{"formula": "L21 NbFe2Al", "case": "+2% (110) biaxial strain", "xc": "PBEsol", "strain-induced change in total energy [meV per atom]": 12.80, "mean biaxial stress (tension positive) [GPa]": 8.236}
{"formula": "tetragonal AcZn2PN4", "sg": "I-42m", "case": "under biaxial strain of +2.25% in the (100) plane, other dimensions fixed", "xc": "r²SCAN+rVV10", "strain-induced change in total energy [meV per atom]": 13.18, "mean biaxial stress (tension positive) [GPa]": 7.137}
{"formula": "orthorhombic ScInN2", "sg": "Pmmn", "case": "uniaxial ε_[001] = -3%, ε⊥ = 0", "xc": "OFR2", "strain-induced change in total energy [meV per atom]": 13.19, "stress along the uniaxial loading direction (positive for tension) [GPa]": -11.86}
{"formula": "monoclinic Cs4AuCuAs2", "sg": "C2/m", "case": "uniaxial strain ε = +0.75% along [100]", "xc": "r²SCAN+rVV10", "strain-induced change in total energy [meV per atom]": 0.125, "stress along the uniaxial loading direction (positive for tension) [GPa]": 0.153}
{"formula": "monoclinic PtSnSeS2", "sg": "C2/m", "case": "-0.75% (010) biaxial strain", "xc": "optB88-vdW", "strain-induced change in total energy [meV per atom]": 0.454, "mean biaxial stress (tension positive) [GPa]": -0.369}
{"formula": "anti-CdI2-type tantalum hemicarbide", "case": "shear strain of +2.4% between the [11-20] and [1-100] directions", "xc": "MACE-MPA-0 (machine-learned potential)", "strain-induced change in total energy [meV per atom]": 3.966, "shear stress τ [GPa]": 3.835}
{"formula": "RbTlCuAuI4", "sg": "C2", "case": "-0.5% uniaxial strain along [100]", "xc": "r2SCAN", "strain-induced change in total energy [meV per atom]": 0.068, "stress along the uniaxial loading direction (positive for tension) [GPa]": -0.106}
{"formula": "CsSnH", "sg": "Ama2", "case": "+1.5% shear strain between [010] and [100]", "xc": "LDA", "strain-induced change in total energy [meV per atom]": 0.054, "shear stress τ [GPa]": 0.040}